Computed values

| crystal | case | method | remark | activation energy of the vacancy hop relative to Ta's own (barrier difference less binding) [eV] |
|---|---|---|---|---|
| P_Ta substitutional defect in amorphous TaB2 | mean value over the sites sampled | PBEsol on r2SCAN geometries | not checked against measurements; a learned potential made the glass; some hops differ from the host atom's; only 2 sites gave a value; sites were chosen for an easy hop of the host's atom | -2.07 |
| Ir on Ta's site in amorphous Ta2N | mean over sites | RPBE on r2SCAN geometries | not checked against measurements; a learned potential made the glass; other atoms move most in some hops; some hops don't start from their lowest state; only 1 site gave a value; sites were chosen for an easy hop of the host's atom | -1.84 |